## orthorhombic SrLa₃Bi₂ [Immm]
DFT (PBEsol) results
density of states within about 0.4 eV of the Fermi level: 1.139 states/eV per atom
highest zone-centre vibration of the computed cell: 123.2 cm⁻¹
energy of mixing from Sr2Bi and La2Bi in the I4/mmm structure: 107.2 meV/atom

## cubic La₄P₃Te [Pm3̄m]
DFT-LDA results
density of states within about 0.4 eV of the Fermi level: 0.252 states/eV per atom
energy of mixing from LaTe and LaP in the Fm-3m structure: 28.69 meV/atom